crystal  space group  case  theory  remark  result
La8As3PS4  R-3m  Te substituting for S (site 2 of 2), 1 in 8  DFT-PBEsol  -  electronic DOS in a window of about ±0.4 eV centered on the Fermi energy 0.395 states/eV per atom
RuB  #109  -  DFT-PBEsol  -  enthalpy of formation -0.3 eV/atom
Au3In4  I-43d  Hg substituting for Au, 1 in 12  DFT-HSE06  doubtful: it includes the strain energy of another functional's geometry  substitution energy 0.5 eV
CuBaSi  #129  neutral H interstitial (Hᵢ), supercell size: 24 atoms  WC  -  electronic DOS in a window of about ±0.4 eV centered on the Fermi energy 0.541 states/eV per atom
GaIrYLa  -  (010) film, thickness ≈ 10 Å, indices referred to the ordered cell, Al substituted for the outermost Ga  DFT-PBEsol  -  WF 3.0 eV
Ti₃LaO₇  #11  Cl-on-O substitution (ClO) (site 5 of 7), 1 in every 28 substituted  MACE-MPA-0 (machine-learned potential)  -  substitution energy 4.1 eV
Ge₂BiSbSe₅  #8  -  DFT-r2SCAN  -  mh* (harmonic average over directions) 0.346 m_e
TiCo  Pnma  (100) surface, 13.0 Å film  r²SCAN+rVV10  -  electronic DOS in a window of about ±0.2 eV centered on the Fermi energy 0.787 states/eV per atom
Ni₂CoFe₂Mn(110)  #123  3.4-Å-thick slab  DFT (LDA)  -  electronic DOS in a window of about ±0.2 eV centered on the Fermi energy 1.192 states/eV per atom; spin polarization P close to the Fermi level -49.24 %; largest atomic spin magnetic moment 3.823 μB
Ga₁₀PdSr₂(101)  #139  12.9-Å-thick slab  vdW-DF2  -  WF 3.9 eV
Sb2Te3  -  Pb substituting for Sb in a sheet, 25% Pb  DFT-r2SCAN  -  calculated widest DOS gap near the Fermi level EF 0.934 eV; calculated energy of the lowest unoccupied state relative to the highest occupied state 0.000 eV
BiRuAs(010)  #14  9.7-Å-thick slab  DFT-PBEsol  -  WF 4.4 eV